First-principles data

tetragonal TcCs2Br4I2 [I4/mmm], neutral point defect V_Tc, periodic cell with 36 atoms
functional: r2SCAN
average outward movement of the atoms coordinating the defect site: -0.028 Å
maximum change in position of a host atom: 1.692 Å

Zn6S5Se [Pm], neutral S vacancy (site 5 of 5), 24-atom cell
functional: r2SCAN
average outward movement of the atoms coordinating the defect site: -0.187 Å
maximum change in position of a host atom: 0.627 Å

tetragonal Pb4CaS5 [I4/m], neutral point defect V_S (next to 2 Ca and 4 Pb), periodic cell with 40 atoms
functional: r2SCAN
average outward movement of the atoms coordinating the defect site: -0.046 Å
maximum change in position of a host atom: 0.188 Å

triclinic OsLa6I10 [P-1], neutral point defect V_La (site 2 of 3), periodic cell with 34 atoms
functional: HSE06
average outward movement of the atoms coordinating the defect site: 0.141 Å
maximum change in position of a host atom: 0.386 Å

tetragonal In9Sc2Ca [P4/mmm], neutral point defect Ca_Sc, periodic cell with 24 atoms
functional: r2SCAN
average outward movement of the atoms coordinating the defect site: 0.038 Å
maximum change in position of a host atom: 0.070 Å

triclinic Al3GaInP5 [P1], neutral point defect V_Ga, periodic cell with 40 atoms
functional: r2SCAN
remark: doubtful: the cells may be in different spin or electronic states, so their differences needn't come from the stated change
average outward movement of the atoms coordinating the defect site: -0.135 Å

monoclinic Sc6O5 [C2/m], neutral point defect V_Sc (site 1 of 2), periodic cell with 33 atoms
functional: r2SCAN
average outward movement of the atoms coordinating the defect site: 0.102 Å
maximum change in position of a host atom: 0.121 Å

rhombohedral ReSrBa2O6 [R-3], neutral point defect Sr_Ba, periodic cell with 30 atoms
functional: r2SCAN
average outward movement of the atoms coordinating the defect site: -0.074 Å
maximum change in position of a host atom: 0.195 Å

Cs4SrSn3Se9 [R3], neutral Cs vacancy (8-fold site), 34-atom cell
functional: r2SCAN
average outward movement of the atoms coordinating the defect site: 0.076 Å
maximum change in position of a host atom: 0.538 Å

trigonal MnSrCs2Br6 [P-3m1], neutral point defect V_Br, periodic cell with 30 atoms
functional: r2SCAN
remark: doubtful: the run may have ended in a false, metastable or unconverged electronic or spin state
average outward movement of the atoms coordinating the defect site: 0.223 Å
maximum change in position of a host atom: 0.361 Å

TaMo3Se6Te2 [P1], neutral Mo vacancy (site 3 of 3), 24-atom cell
functional: r²SCAN+rVV10
average outward movement of the atoms coordinating the defect site: 0.007 Å
maximum change in position of a host atom: 0.409 Å

trigonal AlGaPSb [P3m1], neutral point defect V_Al (next to 1 P and 3 Sb), periodic cell with 48 atoms
functional: r2SCAN
average outward movement of the atoms coordinating the defect site: -0.281 Å
maximum change in position of a host atom: 0.330 Å

monoclinic Ga3Cu3Se2Te4 [Cc], neutral point defect V_Te (site 4 of 4), periodic cell with 24 atoms
functional: r2SCAN
average outward movement of the atoms coordinating the defect site: -0.002 Å
maximum change in position of a host atom: 0.694 Å

monoclinic Ga5In3N8 [Pm], neutral point defect V_In (site 2 of 3), periodic cell with 32 atoms
functional: HSE06
average outward movement of the atoms coordinating the defect site: 0.127 Å
maximum change in position of a host atom: 0.236 Å

Pd2Au5Zn [Pbam], neutral Pd vacancy, 32-atom cell
functional: r2SCAN
average outward movement of the atoms coordinating the defect site: -0.036 Å
maximum change in position of a host atom: 0.148 Å

Mg14NiSn [P-6m2], neutral Ni-on-Mg antisite (next to 10 Mg, 1 Ni and 1 Sn), 32-atom cell
functional: r2SCAN
average outward movement of the atoms coordinating the defect site: -0.090 Å
maximum change in position of a host atom: 0.403 Å

tetragonal AuFe2Hf5 [I4/mcm], neutral point defect Fe_Au, periodic cell with 32 atoms
functional: r2SCAN
average outward movement of the atoms coordinating the defect site: -0.100 Å
maximum change in position of a host atom: 0.102 Å

tetragonal Al5FeRu4 [P4/mmm], neutral point defect Ru_Al (site 1 of 3), periodic cell with 40 atoms
functional: r2SCAN
average outward movement of the atoms coordinating the defect site: 0.015 Å
maximum change in position of a host atom: 0.057 Å

In6AlP2As5 [Cm], neutral In vacancy (site 4 of 6), 42-atom cell
functional: r2SCAN
average outward movement of the atoms coordinating the defect site: -0.224 Å
maximum change in position of a host atom: 0.449 Å

Ti3Al [I4/mmm], neutral Al vacancy, 36-atom cell
functional: r2SCAN
average outward movement of the atoms coordinating the defect site: 0.031 Å
maximum change in position of a host atom: 0.042 Å

orthorhombic Y3Mg5 [Cmmm], neutral point defect V_Mg (site 2 of 3), periodic cell with 32 atoms
functional: r2SCAN
average outward movement of the atoms coordinating the defect site: -0.112 Å
maximum change in position of a host atom: 0.196 Å

tetragonal Pd14MnW [P4/mmm], neutral point defect W_Pd (site 4 of 5), periodic cell with 32 atoms
functional: r2SCAN
average outward movement of the atoms coordinating the defect site: -0.008 Å
maximum change in position of a host atom: 0.060 Å

tetragonal Cu4RhMg5 [P4/mmm], neutral point defect Mg_Cu (14-fold site), periodic cell with 40 atoms
functional: r2SCAN
average outward movement of the atoms coordinating the defect site: 0.067 Å
maximum change in position of a host atom: 0.162 Å

tetragonal PtMo2Ti3 [P4/mmm], neutral point defect Pt_Mo, periodic cell with 24 atoms
functional: r2SCAN
average outward movement of the atoms coordinating the defect site: 0.022 Å
maximum change in position of a host atom: 0.043 Å

tetragonal Cu5ZrSc4 [P4/mmm], neutral point defect Sc_Zr, periodic cell with 40 atoms
functional: r2SCAN
average outward movement of the atoms coordinating the defect site: 0.011 Å
maximum change in position of a host atom: 0.039 Å

orthorhombic Ag3PdLa4 [Pmm2], neutral point defect V_Ag (site 1 of 3), periodic cell with 32 atoms
functional: r2SCAN
average outward movement of the atoms coordinating the defect site: -0.040 Å
maximum change in position of a host atom: 0.122 Å

Ba2SiSe5 [Cm], neutral Se-on-Si antisite, 32-atom cell
functional: r2SCAN
average outward movement of the atoms coordinating the defect site: 0.170 Å
maximum change in position of a host atom: 0.777 Å

Ca2Rh3NiGa4 [P-4m2], neutral Ga-on-Rh antisite (4-fold site), 30-atom cell
functional: r2SCAN
average outward movement of the atoms coordinating the defect site: 0.055 Å
maximum change in position of a host atom: 0.064 Å

monoclinic Ga2AlLi3O6 [C2/m], neutral point defect Ga_Li (site 2 of 2), periodic cell with 36 atoms
functional: r2SCAN
average outward movement of the atoms coordinating the defect site: 0.115 Å
maximum change in position of a host atom: 0.127 Å

orthorhombic Al2Mo [Cmcm], neutral point defect Al_Mo, periodic cell with 36 atoms
functional: r2SCAN
average outward movement of the atoms coordinating the defect site: 0.021 Å
maximum change in position of a host atom: 0.085 Å

trigonal CdPb2Se2Te [P-3m1], neutral point defect Te_Pb, periodic cell with 24 atoms
functional: r2SCAN
average outward movement of the atoms coordinating the defect site: -0.040 Å
maximum change in position of a host atom: 0.406 Å

triclinic Pt5Se6Te4 [P-1], neutral point defect V_Pt (next to 6 Te), periodic cell with 30 atoms
functional: r²SCAN+rVV10
average outward movement of the atoms coordinating the defect site: -0.014 Å
maximum change in position of a host atom: 0.251 Å